First-principles data

CuRhI6 (C2/m) / r2SCAN+D3(BJ) / mean bond length between the Rh site and its 6 nearest neighbours 2.667 angstrom